Computed values

Within DFT (r2SCAN), a Zn atom (bonded to 4 O; 3.07 Å from the defect) at an O vacancy with one H 3.4 Å away (charge -1; as H on metal; the missing O was bonded to 3 In and 1 Zn; the metals nearest to the vacant site are In at 1.7 Å, Zn at 2.0 Å, Zn at 2.2 Å, Zn at 2.7 Å and Zn at 3.0 Å) in a-InZnO (In:Zn = 1:3) (remark: such values missed their lab check; a learned potential made the glass; it may ionize in a larger cell; metals trap two of the electrons, and in HSE06 such forms are almost never as stable as charge +1) is found to have a nuclear quadrupole coupling constant C_Q of ⁶⁷Zn of 12.1 MHz and a quadrupole asymmetry parameter η of 0.44.
A Zn atom (bonded to 4 O; 2.83 Å from the defect) at an O vacancy holding one H (charge +1; as H on metal; the missing O was bonded to 2 In and 2 Zn; nearest metals Zn at 1.7 Å, In at 2.0 Å, In at 2.6 Å, Zn at 2.8 Å and Zn at 3.0 Å) in amorphous indium gallium zinc oxide with an atomic ratio of In:Ga:Zn = 5:1:6 was studied in LAK on r²SCAN geometries (remark: such values missed their lab check; a learned potential made the glass), where its nuclear quadrupole coupling constant C_Q of ⁶⁷Zn equals 44.3 MHz.
A Zn atom (bonded to 4 O at 1.91 to 2.07 Å) in amorphous indium gallium zinc oxide with an atomic ratio of In:Ga:Zn = 1:3:6 (defect-free, melt-quenched sample 6) was studied in LAK on r²SCAN geometries (remark: such values missed their lab check; a learned potential made the glass), where its nuclear quadrupole coupling constant C_Q of ⁶⁷Zn equals 31.0 MHz.
Within DFT (r2SCAN), a Zn atom (bonded to 4 O; 3.23 Å from the defect) at an O vacancy (charge +2; the missing O was bonded to 3 In; nearest metals In at 2.5 Å, In at 2.6 Å, In at 3.0 Å, Zn at 3.2 Å and Zn at 3.4 Å) in amorphous indium gallium zinc oxide with an atomic ratio of In:Ga:Zn = 3:1:2 (remark: such values missed their lab check; a learned potential made the glass) is found to have a nuclear quadrupole coupling constant C_Q of ⁶⁷Zn of 21.8 MHz and a quadrupole asymmetry parameter η of 0.83.
A Zn atom (neighbours O at 1.98, 1.99 and 2.00 Å; H at 1.61 Å; nearest metal Zn at 2.71 Å; 1.61 Å from the defect) at interstitial H (charge -1; as H on metal; nearest metals Zn at 1.6 Å, In at 1.9 Å, In at 3.1 Å, In at 3.3 Å and Zn at 3.5 Å) in amorphous indium gallium zinc oxide with an atomic ratio of In:Ga:Zn = 2:1:3 was studied in LAK on r²SCAN geometries (remark: such values missed their lab check; a learned potential made the glass; usually not the lowest form at this charge), where its nuclear quadrupole coupling constant C_Q of ⁶⁷Zn equals -12.3 MHz and its quadrupole asymmetry parameter η equals 0.63.
A Zn atom (bonded to 4 O and 1 H; to 4 O without the defect; 1.90 Å from the defect) at interstitial H (charge -1; as H on metal; nearest metals In at 1.8 Å, Zn at 1.9 Å, Ga at 2.7 Å, Zn at 2.8 Å and In at 3.6 Å) in amorphous indium gallium zinc oxide with an atomic ratio of In:Ga:Zn = 2:1:2 was studied in DFT (r2SCAN) (remark: such values missed their lab check; a learned potential made the glass; usually not the lowest form at this charge; includes a lasting rearrangement of the glass), where its nuclear quadrupole coupling constant C_Q of ⁶⁷Zn equals 28.3 MHz and its quadrupole asymmetry parameter η equals 0.60.
Within HSE06 on r²SCAN geometries, a Zn atom (bonded to 4 O; 3.38 Å from the defect) at interstitial H (charge +1; as a hydroxyl; nearest metals Zn at 2.4 Å, Zn at 2.5 Å, Zn at 2.6 Å, Zn at 2.8 Å and Zn at 2.8 Å) in a-GaZnO (Ga:Zn = 1:5) (remark: such values missed their lab check; a learned potential made the glass) is found to have a nuclear quadrupole coupling constant C_Q of ⁶⁷Zn of 30.7 MHz.
A Zn atom (bonded to 4 O at 1.94 to 2.00 Å) in amorphous In-Zn oxide (In:Zn = 1:2) (defect-free, quenched sample 4) was studied in r²SCAN with semicore states (remark: such values missed their lab check; a learned potential made the glass), where its nuclear quadrupole coupling constant C_Q of ⁶⁷Zn equals 18.5 MHz.
Within HSE06 on r²SCAN geometries, a Zn atom (bonded to 4 O; 2.65 Å from the defect) at interstitial H (charge -1; as H on metal; nearest metals Zn at 1.7 Å, Ga at 1.8 Å, Zn at 2.6 Å, Ga at 2.7 Å and Zn at 2.7 Å) in amorphous Ga-Zn oxide (Ga:Zn = 1:1) (remark: such values missed their lab check; a learned potential made the glass; usually not the lowest form at this charge) is found to have a nuclear quadrupole coupling constant C_Q of ⁶⁷Zn of 14.7 MHz.
A Zn atom (bonded to 4 O; 3.72 Å from the defect) at interstitial H (charge -1; as a hydroxyl; nearest metals Zn at 2.3 Å, Ga at 2.6 Å, In at 2.7 Å, In at 2.7 Å and In at 2.8 Å) in amorphous indium gallium zinc oxide with an atomic ratio of In:Ga:Zn = 1:2:1 was studied in LAK on r²SCAN geometries (remark: such values missed their lab check; a learned potential made the glass; metals trap two of the electrons, and in HSE06 such forms are almost never as stable as charge +1; includes a lasting rearrangement of the glass), where its nuclear quadrupole coupling constant C_Q of ⁶⁷Zn equals 17.3 MHz.
Within LAK on r²SCAN geometries, a Zn atom (bonded to 4 O at 1.92 to 2.08 Å) in a-GaZnO (Ga:Zn = 5:1) (defect-free, melt-quenched sample 7) (remark: such values missed their lab check; a learned potential made the glass) is found to have a nuclear quadrupole coupling constant C_Q of ⁶⁷Zn of -13.7 MHz.
A Zn atom (bonded to 4 O; 3.95 Å from the defect) at interstitial H (charge -1; as a hydroxyl; nearest metals In at 2.2 Å, Zn at 2.3 Å, Zn at 2.3 Å, Zn at 2.5 Å and Zn at 2.8 Å) in a-InZnO (In:Zn = 1:1) was studied in LAK on r²SCAN geometries (remark: such values missed their lab check; a learned potential made the glass; it may ionize in a larger cell; metals trap two of the electrons, and in HSE06 such forms are almost never as stable as charge +1), where its nuclear quadrupole coupling constant C_Q of ⁶⁷Zn equals 33.1 MHz.
A Zn atom (bonded to 5 O; 2.22 Å from the defect) at an O vacancy with one H 4.3 Å away (charge +1; as H on metal; the missing O was bonded to 3 Ga and 1 Zn; the metals nearest to the vacant site are Ga at 2.1 Å, Zn at 2.2 Å, Ga at 2.4 Å, Ga at 2.5 Å and Ga at 3.1 Å) in low-density amorphous InGaZnO4 (5.53 g/cm³) was studied in HSE06 on r²SCAN geometries (remark: such values missed their lab check; a learned potential made the glass; the structure isn't a minimum in HSE06), where its nuclear quadrupole coupling constant C_Q of ⁶⁷Zn equals 24.5 MHz.
Within r²SCAN with semicore states, a Zn atom (bonded to 4 O at 1.89 to 2.01 Å) in amorphous indium gallium zinc oxide with an atomic ratio of In:Ga:Zn = 2:1:1 (defect-free, melt-quenched sample 8) (remark: such values missed their lab check; a learned potential made the glass) is found to have a nuclear quadrupole coupling constant C_Q of ⁶⁷Zn of -20.4 MHz.
A Zn atom (bonded to 4 O at 1.92 to 2.21 Å) in a-GaZnO (Ga:Zn = 1:2) (defect-free, melt-quenched sample 3) was studied in r²SCAN with semicore states (remark: such values missed their lab check; a learned potential made the glass), where its nuclear quadrupole coupling constant C_Q of ⁶⁷Zn equals 29.4 MHz.
A Zn atom (bonded to 4 O at 1.92 to 2.07 Å) in amorphous In-Zn oxide (In:Zn = 1:5) (defect-free, quenched sample 3) was studied in LAK on r²SCAN geometries (remark: such values missed their lab check; a learned potential made the glass), where its nuclear quadrupole coupling constant C_Q of ⁶⁷Zn equals 22.5 MHz.